Simulation summary

Formula & Space group & System & measured & Functional & Remark & Result \\
\hline
tetragonal Rh8Li3ZnGe4 & I4/mmm & - & - & r2SCAN & - & elastic constant C33 230.3 GPa; elastic constant C44 71.57 GPa; Poisson's ratio (Hill) 0.287; isotropic aggregate V_P 5.235 km/s; speed of sound (shear waves, polycrystal) 2.863 km/s; Debye temperature Θ_D from the average sound velocity 403.2 K \\
tetragonal AuIn3P2Te2 & P-4m2 & - & - & PBEsol & - & crystal density 6.174 g/cm3; avg. NN distance r_NN 2.616 Å; length of lattice vector a 4.316 Å; lattice parameter c 12.40 Å; Au-site bond length averaged over the 4 nearest neighbours 2.685 Å \\
thortveitite (Sc2Si2O7) & - & - & - & SevenNet-l3i5 (machine-learned potential) & - & formation energy per atom -3.16 eV/atom \\
monoclinic NaBiPb2O6 & C2/m & - & - & HSE06 & - & average volume per atom 16.9 Å³ per atom \\
hexagonal CoAl6Ge2 & P-6 & [11-20] axis strained uniaxially by -3% & - & r2SCAN & - & average volume per atom 16.2 Å³ per atom \\
tetragonal RaCrS2 & P4/nmm & +1.5% equibiaxial strain in (001) & - & PBEsol & - & N(E) within ~0.2 eV of E_F 0.163 states/eV per atom; spin polarization around the Fermi energy 78.63 %; maximum site-projected spin moment 3.429 μ_B; magnetocrystalline anisotropy energy E_MCA (positive favors an easy axis) 0.097 meV atom⁻¹; magneto-crystalline anisotropy energy (MAE) per volume (positive values favour an easy axis) 0.631 MJ/m³; μ_orb of the most magnetic element -0.023 μ_B \\
C4H20B4I2N2O6 & P-1 & at 3 GPa & - & rVV10 & - & bulk modulus B_0 31 GPa \\
cubic Ni2GeO4 & Fd-3m & [110] axis strained uniaxially by +1.5% & unstrained Ni2GeO4 (cubic, Fd-3m): ordered moment 2.2 μB (for Ni, 4.2 K) & vdW-DF2 & - & maximum site-projected spin moment 1.570 μ_B; strain energy per atom 1.340 meV atom⁻¹; uniaxial tensile stress (negative in compression) 2.788 GPa \\
tetragonal Pb4SSe2Te & I-42m & lattice parameters set to Hg4SSe2Te values & - & r2SCAN & - & avg. NN distance r_NN 2.635 Å; Pb-site bond length averaged over the 4 nearest neighbours 2.699 Å \\
trigonal Co6PtGe4 & P3m1 & -3% equibiaxial strain in (0001) & - & LDA & - & magnetization M 0.13 μ_B/atom \\
BaLaFeSbO6 & Cm & - & - & HSE06 & - & magnetization M 0.40 μ_B/atom \\
AgCdInSe3 & Cc & - & - & TM & doubtful: it includes the strain energy of another functional's geometry & formation energy per atom -0.37 eV/atom \\